Mo at the Σ7(321)[-111] symmetric tilt GB in fcc Ir (on Ir sites, solute coverage 1.21 atoms/nm²) was studied in r²SCAN + Landauer transport (remark: this method missed its lab check on pure metals' clean boundaries; the solute hardly binds there; the solute's site lies off the boundary plane; may not be converged), where its specific resistance added to the clean boundary's equals 0.067 fΩ m², its specific resistance equals 0.822 fΩ m², its mean electron reflection probability equals 62.2 % and its Landauer conductance per area equals 0.7569 ×10¹⁵ S/m².
Cl at the Σ5 symmetric tilt GB in bcc W with boundary plane (310) and tilt axis [001] (on W sites, solute coverage 6.3 atoms/nm²) was studied in PBEsol + Landauer transport (remark: the same calculation in r2SCAN missed its lab check on pure metals' clean boundaries; the solute changed the boundary's structure; may not be converged), where its specific resistance added to the clean boundary's equals 0.92 fΩ m², its specific resistance equals 1.95 fΩ m², its mean electron reflection probability equals 65.0 % and its Landauer conductance per area equals 0.3329 ×10¹⁵ S/m².
H solute at the Σ = 27 (115)[1-10] symmetrical tilt boundary in face-centred cubic Cu (interstitial site, solute coverage 1.0 atoms/nm²) was studied in PBEsol + Landauer transport (remark: the same calculation in r2SCAN missed its lab check on pure metals' clean boundaries; may depend on the cell's size; may not be converged; the boundary changed form in its last relaxation), where its specific resistance added to the clean boundary's equals 0.022 fΩ m², its specific resistance equals 0.144 fΩ m², its mean electron reflection probability equals 14.0 % and its Landauer conductance per area equals 0.9741 ×10¹⁵ S/m².
Within LDA + Landauer transport, Mn solute at the bcc Mo Σ17(530)[001] STGB (on Mo sites, solute coverage 1.15 atoms/nm²) (remark: the same calculation in r2SCAN missed its lab check on pure metals' clean boundaries; what a magnetic solute adds depends strongly on the functional; the functionals differ on the solute's moment; may not be converged; its magnetic state is unsure) is found to have a specific resistance added to the clean boundary's of -0.021 fΩ m², a specific resistance of 0.773 fΩ m², a mean electron reflection probability of 49.2 % and a Landauer conductance per area of 0.6363 ×10¹⁵ S/m².
Within r²SCAN + Landauer transport, Mn on the Ni site at the (111) twin boundary in MnP-type NiSi (GB solute coverage = 2.63 atoms nm⁻²) (remark: this method missed its lab check on pure metals' clean boundaries; what a magnetic solute adds depends strongly on the functional; may not be converged) is found to have a specific resistance added to the clean boundary's of 0.3 fΩ m², a specific resistance of 1.85 fΩ m², a mean electron reflection probability of 53.1 % and a Landauer conductance per area of 0.2870 ×10¹⁵ S/m².
Within PBEsol + Landauer transport, Co at the Σ9 (221)[1-10] symmetric tilt boundary in face-centred cubic Rh (on Rh sites, solute coverage 2.31 atoms/nm²) (remark: the same calculation in r2SCAN missed its lab check on pure metals' clean boundaries; the functionals differ widely on the added resistance; what a magnetic solute adds depends strongly on the functional; may not be converged) is found to have a specific resistance added to the clean boundary's of 0.011 fΩ m², a specific resistance of 0.418 fΩ m², a mean electron reflection probability of 48.4 % and a Landauer conductance per area of 1.157 ×10¹⁵ S/m².
Within PBEsol + Landauer transport, Sn impurity at the hcp Ru (20-21)[1-210] symmetric tilt GB (on Ru sites, solute coverage 4.18 atoms/nm²) (remark: the same calculation in r2SCAN missed its lab check on pure metals' clean boundaries; may not be converged) is found to have a specific resistance added to the clean boundary's of 0.316 fΩ m², a specific resistance of 0.788 fΩ m², a mean electron reflection probability of 54.1 % and a Landauer conductance per area of 0.6862 ×10¹⁵ S/m².
the F impurity in the coherent twin boundary (Σ3 [1-10](111) symmetric tilt) of FCC Al (on Al sites, solute coverage 2.89 atoms/nm²) was studied in r²SCAN + Landauer transport (remark: this method missed its lab check on pure metals' clean boundaries; the solute hardly binds there; the solute's site lies off the boundary plane; may not be converged), where its specific resistance added to the clean boundary's equals 0.194 fΩ m², its specific resistance equals 0.330 fΩ m², its mean electron reflection probability equals 31.6 % and its Landauer conductance per area equals 0.9578 ×10¹⁵ S/m².